Be on Si's site next to Ga on Si's site in 4H-SiC in P63mc (4H polytype, charge -1, on the Si site with 4 C at 1.89 to 1.90 Å, atom: C with 2 Si at 1.83 Å, 1 Be at 1.84 Å and 1 Ga at 2.06 Å, 1.8 Å from the defect) was studied in HSE06 ΔSCF on r²SCAN geometries (remark: such values missed their lab check; the ground state's spin is unsure; less sure, as charge may have moved towards the hole), where its C 1s core-level shift relative to the same site in the perfect crystal equals -1.08 eV and its ΔEB(C 1s) relative to the perfect-crystal C site average equals -1.06 eV. Within RPBE ΔSCF on r²SCAN+rVV10 geometries, a C atom (bonded to 3 H and Si; one of 3 alike) of intact adsorbed SiMe3(NMe2) on clean (111) surface of platinum (adsorption density 0.94 nm⁻²) (remark: not checked against measurements) is found to have a core-level C 1s binding-energy shift (relative to C bonded to 3 H and Si in gaseous SiMe3(NMe2), after adding the adsorbate-free surface's work function) of -0.44 eV. A C atom (bonded to 3 H and N) of intact adsorbed MeNH2 on hydroxyl-covered monoclinic HfO2(-111) with OH densities of 2.3 nm⁻² (terminal) and 2.3 nm⁻² (bridging) (adsorption density 0.76 nm⁻²) was studied in r²SCAN ΔSCF on r²SCAN+rVV10 geometries (remark: not checked against measurements), where its core-level C 1s binding-energy shift (relative to C bonded to 3 H and N in gaseous MeNH2) equals -0.39 eV, its initial-state part of the C 1s shift (relative to C bonded to 3 H and N in gaseous MeNH2) equals 0.96 eV and its final-state (screening) part of the C 1s shift (relative to C bonded to 3 H and N in gaseous MeNH2) equals -1.35 eV. A C atom (in C7H13N2Ti; bonded to H, 2 C and Ti; one of 5 alike) of the adsorbed product of the step N-Ti(C5H5)(NMe2)2* + NH3 → N-Ti(C5H5)(NH2)(NMe2)* + HNMe2 (earlier: TiCp(NMe2)3 binds at N-H and loses NMe2 as HNMe2) on TiN(111), with a full layer of NH in the places of the next N (coverage 1.08 per nm²) was studied in RPBE ΔSCF on r²SCAN+rVV10 geometries (remark: not checked against measurements; an idealized termination; the product may have lower forms; the hole is probably overscreened in this small cell; a charge-transfer final state, so the main line may lie higher), where its core-level C 1s binding-energy shift (relative to C bonded to H, 2 C and Ti in gaseous TiCp(NMe2)3, after adding the adsorbate-free surface's work function) equals -1.84 eV. A C atom (bonded to 3 H and N; C-N 1.45 Å; one of 7 alike) of intact adsorbed Hf(NMe2)4 on bare monoclinic-phase ZrO2 (-111) substrate (adsorption density 0.75 nm⁻²) was studied in r²SCAN ΔSCF on r²SCAN+rVV10 geometries (remark: not checked against measurements), where its core-level shift of C 1s, referenced to C bonded to 3 H and N in isolated Hf(NMe2)4, mean of 8 such atoms equals -0.57 eV, its initial-state C 1s binding energy shift vs. C bonded to 3 H and N in gas-phase Hf(NMe2)4, mean of 8 such atoms equals 0.38 eV and its ΔBE_final(C 1s) vs. gas-phase TDMAHf, C with 3 H and N neighbours, mean over 8 such atoms equals -0.95 eV. A C atom (bonded to 3 H and N; one of 4 alike) of intact adsorbed SiMe2(NMe2)2 on bare InP(110) surface (adsorption density 0.68 nm⁻²) was studied in PBEsol ΔSCF on r²SCAN+rVV10 geometries (remark: not checked against measurements), where its C 1s photoemission peak shift on the binding-energy scale, taking C coordinated to 3 H and one N in vapor-phase SiMe2(NMe2)2 as zero equals -0.19 eV. A C atom (in C3H11AlNO3; bonded to 3 H and N; one of 3 alike) of the adsorbed product of the step O-AlH2(NMe3)* + O3 → O-AlH(NMe3)(OOOH)* (earlier: AlH3(NMe3) binds at O-H and loses H as H2) on α-cristobalite SiO2(101) surface with 4.9 single silanol groups per nm² (adsorption density 0.61 nm⁻²) was studied in r²SCAN ΔSCF on r²SCAN+rVV10 geometries (remark: not checked against measurements; the product may have lower forms), where its core-level C 1s binding-energy shift (relative to C bonded to 3 H and N in gaseous AlH3(NMe3)) equals 0.12 eV, its initial-state part of the C 1s shift (relative to C bonded to 3 H and N in gaseous AlH3(NMe3)) equals 0.74 eV and its final-state (screening) part of the C 1s shift (relative to C bonded to 3 H and N in gaseous AlH3(NMe3)) equals -0.62 eV. A C atom (bonded to H and 2 C; one of 3 alike) of intact adsorbed pyridine on dimerized Si(100) (2×1) with a monolayer of F, one on each dimer atom (adsorption density 0.85 nm⁻²) was studied in PBEsol ΔSCF on r²SCAN+rVV10 geometries (remark: not checked against measurements; at best metastable, as a reacted form is lower; less sure, as electrons probably drifted into a level that the hole pulls down), where its core-level C 1s binding-energy shift relative to C bonded to H and 2 C in gaseous pyridine, a mean over 3 such atoms equals 0.77 eV. A C atom (bonded to 1 C at 1.56 Å and 3 Si at 1.91 to 1.94 Å; 1.7 Å from the defect's centre; 6.3 Å into the 4H-SiC from the interface at the Si face (0001) of 4H-SiC) at a Si vacancy (charge +1; spin moment 1 μB; 5.8 Å into the 4H-SiC from the interface at the Si face (0001) of 4H-SiC) in a stack of 4H-SiC slab with SiO2-covered polar surfaces was studied in HSE06 ΔSCF (remark: atoms' shifts narrowly missed their lab check; one small model of the interface; the mean of any spin-split line; atoms move off their sites), where its C 1s XPS peak shift toward higher binding energy relative to the mean line inside defect-free 4H-SiC equals 1.04 eV. Within PBEsol ΔSCF on r²SCAN+rVV10 geometries, a C atom (bonded to 3 H and N; one of 6 alike) of intact adsorbed ZrCp(NMe2)3 on amorphous Al2O3 surface with OH at an areal density of 7.2 nm⁻² (adsorption density 0.45 nm⁻²) (remark: not checked against measurements; one small patch, and a learned potential made the glass; the surface is metastable, as it has a lower form; at best metastable, as a reacted form is lower; a bond of the surface opens) is found to have a carbon 1s binding energy minus that of carbon bonded to 3 hydrogen atoms and one nitrogen atom in gaseous ZrCp(NMe2)3 of -0.01 eV. Within RPBE ΔSCF on r²SCAN+rVV10 geometries, a C atom (bonded to 3 H and C; one of 3 alike) of intact adsorbed tBuCOOH on clean (111) surface of copper (adsorption density 1.14 nm⁻²) (remark: not checked against measurements; the hole is probably overscreened in this small cell) is found to have a core-level C 1s binding-energy shift (relative to C bonded to 3 H and C in gaseous tBuCOOH, a mean over 3 such atoms, after adding the adsorbate-free surface's work function) of -0.78 eV. Within RPBE ΔSCF on r²SCAN+rVV10 geometries, a C atom (bonded to 2 H, N and C; one of 8 alike) of intact adsorbed Hf(NEt2)4 on clean (0001) surface of ruthenium (adsorption density 0.63 nm⁻²) (remark: not checked against measurements) is found to have a core-level C 1s binding-energy shift (relative to C bonded to 2 H, N and C in gaseous Hf(NEt2)4, a mean over 8 such atoms, after adding the adsorbate-free surface's work function) of -0.19 eV. Within PBEsol ΔSCF on r²SCAN+rVV10 geometries, a C atom (in a molecule with no bond to the surface; bonded to 3 H and C; one of 4 alike) of intact adsorbed Si(OEt)4 on β-Si3N4(0001) (6.0 NH2/nm², 6.0 NH/nm²) (adsorption density 0.67 nm⁻²) (remark: not checked against measurements) is found to have a C 1s core-level shift (CLS) relative to C bonded to 3 H and C in gas-phase Si(OEt)4 of -0.72 eV. A C atom (in C8H13Pt; bonded to 3 H and Pt, and to 2 Ta of the surface) of reacted Pt(MeCp)Me3 (split into C8H13Pt (on Ta) and CH3 (on Ta)) on clean (110) surface of tantalum (adsorption density 0.81 nm⁻²) was studied in RPBE ΔSCF on r²SCAN+rVV10 geometries (remark: not checked against measurements; other products may be lower), where its C 1s BE shift (adsorbate-free surface WF added, ref. C bonded to 3 H and Pt in MeCpPtMe3 gas) equals -0.53 eV. Within PBEsol ΔSCF on r²SCAN+rVV10 geometries, a C atom (bonded to 2 F and 2 C; one of 4 alike) of intact adsorbed octafluorocyclobutane on bare, unpassivated (101) surface of the anatase polymorph of TiO2 (adsorption density 0.86 nm⁻²) (remark: not checked against measurements) is found to have a core-level C 1s binding-energy shift (relative to C bonded to 2 F and 2 C in gaseous C4F8) of -0.78 eV. Within r²SCAN ΔSCF on r²SCAN+rVV10 geometries, a C atom (bonded to 3 H and Si; one of 6 alike) of intact adsorbed SiMe3(NHSiMe3) on clean hexagonal La2O3(0001) (adsorption density 0.83 nm⁻²) (remark: not checked against measurements; a little less sure, as it converged slowly) is found to have a core-level C 1s binding-energy shift (relative to C bonded to 3 H and Si in gaseous SiMe3(NHSiMe3)) of -0.43 eV and a final-state (screening) part of the C 1s shift (relative to C bonded to 3 H and Si in gaseous SiMe3(NHSiMe3)) of -0.81 eV. Within PBEsol ΔSCF on r²SCAN+rVV10 geometries, a C atom (bonded to 2 H, O and C; C-O 1.44 Å, C-C 1.51 Å; one of 2 alike) of intact adsorbed Si(OEt)4 on 0.5 ML O(3-fold hollow)/Mo(110)-(2×1) (adsorption density 0.89 nm⁻²) (remark: not checked against measurements; at best metastable, as a reacted form is lower; the hole is probably overscreened in this small cell) is found to have a core-level C 1s binding-energy shift (relative to C bonded to 2 H, O and C in gaseous Si(OEt)4, after adding the adsorbate-free surface's work function) of -0.05 eV. Within PBEsol ΔSCF on r²SCAN+rVV10 geometries, a C atom (bonded to 3 H and N; C-N 1.45 Å; one of 6 alike) of intact adsorbed Hf(NMe2)4 on Si0.5Ge0.5(100)-2×1 with 1 ML of Cl (one on every dimer atom) (adsorption density 0.82 nm⁻²) (remark: not checked against measurements; one random arrangement of the alloy; at best metastable, as a reacted form is lower) is found to have a core-level shift of C 1s, referenced to C bonded to 3 H and N in isolated Hf(NMe2)4, mean of 8 such atoms of 0.09 eV. Within r²SCAN ΔSCF on r²SCAN+rVV10 geometries, a C atom (in C5HF6O2; bonded to 3 F and C; one of 2 alike) of reacted hexafluoroacetylacetone (enol) (split into C5HF6O2 (on Cu) and H (on O)) on bare Cu2O(111) surface (adsorption density 0.81 nm⁻²) (remark: not checked against measurements; another termination may be more stable; the surface is metastable, as it has a lower form; includes a rearrangement of the slab; other products may be lower; less sure, as electrons probably drifted into a level that the hole pulls down) is found to have a C 1s chemical shift relative to C bonded to 3 F and C in gas-phase Hhfac, mean of 2 such atoms of -1.59 eV and a final-state (screening) part of the C 1s shift (relative to C bonded to 3 F and C in gaseous Hhfac, a mean over 2 such atoms) of -1.57 eV. A C atom (bonded to H and 2 C; one of 3 alike) of intact adsorbed pyridine on clean (111) surface of aluminum (adsorption density 0.91 nm⁻²) was studied in PBEsol ΔSCF on r²SCAN+rVV10 geometries (remark: not checked against measurements; a charge-transfer final state, so the main line may lie higher), where its core-level C 1s binding-energy shift (relative to C bonded to H and 2 C in gaseous pyridine, a mean over 3 such atoms, after adding the adsorbate-free surface's work function) equals -1.72 eV. A C atom (bonded to 2 H and C; one of 2 alike) of gaseous ethylene (C2H4) (molecule in isolation) was studied in all-electron r²SCAN ΔSCF on r²SCAN+rVV10 geometries, where its ΔBE(C 1s) vs. gas-phase CH4 (reference C bonded to 4 H) equals 0.00 eV. A C atom (in C12H29N3Ta; bonded to N and 3 C) of the adsorbed product of the step O-H* + Ta(NtBu)(NEt2)3 → O-Ta(NtBu)(NEt2)2* + HNEt2 on amorphous Ta2O5 surface with OH at an areal density of 4.7 nm⁻² (adsorption density 0.79 nm⁻²) was studied in PBEsol ΔSCF on r²SCAN+rVV10 geometries (remark: not checked against measurements; one small patch, and a learned potential made the glass; the surface is metastable, as it has a lower form; the product may have lower forms), where its core-level C 1s binding-energy shift (relative to C bonded to N and 3 C in gaseous Ta(NtBu)(NEt2)3) equals -0.99 eV. A C atom (in C10H10Co2O4; bonded to O and Co, and to Ir of the surface) of reacted dicobalt hexacarbonyl tert-butylacetylene (split into C10H10Co2O4 (on Ir), CO (on Ir and O) and CO2 (with O from the slab, with no bond to the surface)) on Ir(111) surface with a 1/4 ML (2×2) oxygen overlayer in fcc hollow sites (adsorption density 0.98 nm⁻²) was studied in PBEsol ΔSCF on r²SCAN+rVV10 geometries (remark: not checked against measurements; other products may be lower), where its core-level C 1s binding-energy shift (relative to C bonded to O and Co in gaseous CCTBA, a mean over 6 such atoms, after adding the adsorbate-free surface's work function) equals -1.77 eV. Within PBEsol ΔSCF on r²SCAN+rVV10 geometries, a C atom (bonded to H and 2 C, and to Rh of the surface; one of 4 alike) of intact adsorbed benzotriazole on clean (111) surface of rhodium (adsorption density 1.01 nm⁻²) (remark: not checked against measurements) is found to have a core-level C 1s binding-energy shift (relative to C bonded to H and 2 C in gaseous benzotriazole, a mean over 4 such atoms, after adding the adsorbate-free surface's work function) of -0.94 eV. Within HSE06 ΔSCF on r²SCAN+rVV10 geometries, a C atom (in CH3; bonded to 3 H, and to Zn of the surface) of the adsorbed product of the step GaMe3 → GaMe2* + Me* on bare wurtzite ZnO(10-10) (coverage 0.75 per nm²) (remark: not checked against measurements; the product may have lower forms) is found to have an EB(C 1s) − EB(C 1s, C bonded to 3 H and Ga in gas-phase GaMe3) of -1.93 eV. Within PBEsol ΔSCF on r²SCAN+rVV10 geometries, a C atom (in C11H10Co2O5; bonded to O and Co, and to Co of the surface) of the adsorbed product of the step CCTBA → CO* + C11H10Co2O5* (CCTBA dissociates at its Co-C bond) on clean (0001) surface of cobalt (adsorption density 1.19 nm⁻²) (remark: not checked against measurements; the product may have lower forms) is found to have a core-level C 1s binding-energy shift (relative to C bonded to O and Co in gaseous CCTBA, a mean over 6 such atoms, after adding the adsorbate-free surface's work function) of -2.42 eV. Within HSE06 ΔSCF on r²SCAN+rVV10 geometries, a C atom (bonded to 3 H and Si, and to Al of the surface; one of 2 alike) of intact adsorbed SiMe3Cl on AlN(0001), with three F for every four top Al atoms (coverage 1.00 per nm²) (remark: not checked against measurements; the slab has an unscreened polarization field; at best metastable, as a reacted form is lower; a bond of the surface opens) is found to have a C 1s binding energy shift relative to C bonded to 3 H and one Si in gas-phase SiMe3Cl of 0.69 eV. Within PBEsol ΔSCF on r²SCAN+rVV10 geometries, a C atom (bonded to 3 H and N; one of 6 alike) of intact adsorbed ZrCp(NMe2)3 on (111)-oriented CoSi2 with a bare surface ending in the atomic planes Si, Co, Si (adsorption density 0.91 nm⁻²) (remark: not checked against measurements; partly dissociated, with a bond stretched by over 18%) is found to have a C 1s binding energy plus the adsorbate-free surface's work function, minus the 1s binding energy of C bonded to 3 H and N in gas-phase ZrCp(NMe2)3 of -0.25 eV. Within PBEsol ΔSCF on r²SCAN geometries, the Al–Al complex (AlC–AlC) in diamond (C) (charge 0, atom: C with 3 C at 1.51 to 1.52 Å and 1 Al at 1.84 Å, 1.8 Å from the defect) (remark: such values missed their lab check; one k-point can split like atoms by about 0.3 eV) is found to have a C 1s BE shift vs. pristine crystal of -2.36 eV. Within PBEsol ΔSCF on r²SCAN+rVV10 geometries, a C atom (bonded to 3 H and C; 3.1 Å above the adsorbate-free surface's top heavy atom) of intact adsorbed AlEt3 on clean Ge(100)-p(2×2) with buckled dimers (adsorption density 0.78 nm⁻²) (remark: not checked against measurements; at best metastable, as a reacted form is lower) is found to have a C 1s core-level shift with respect to C bound to 3 H and one C in gas-phase triethylaluminum of -1.52 eV. Within RPBE ΔSCF on r²SCAN+rVV10 geometries, a C atom (bonded to H and 2 C; one of 2 alike) of intact adsorbed CoCp2 on distorted, bare (100) slab of cubic TaN (adsorption density 0.65 nm⁻²) (remark: not checked against measurements; the thin slab distorts; the surface is metastable, as it has a lower form; partly dissociated, with a bond stretched by over 18%; the slab is probably too thin, so it may be 0.4 eV off) is found to have a shift in C 1s core ionisation energy (binding energy plus adsorbate-free surface work function) relative to carbon attached to 4 H in CH4 gas of -3.21 eV. Within r²SCAN ΔSCF on r²SCAN+rVV10 geometries, a C atom (bonded to H and 2 C) of intact adsorbed NiCp2 on bare RuAl(110) surface (adsorption density 1.00 nm⁻²) (remark: not checked against measurements; partly dissociated, with a bond stretched by over 18%) is found to have a shift in C 1s core ionisation energy (binding energy plus adsorbate-free surface work function) relative to carbon attached to 4 H in CH4 gas of -2.56 eV, a carbon 1s chemical shift (initial-state part, relative to carbon bonded to 4 H in CH4 vapour, after adding the work function of the surface without adsorbates) of 1.84 eV and a final-state (FS) term of the C 1s CLS (ref. C bound to 4 H in CH4 gas, adsorbate-free surface WF added) of -4.40 eV.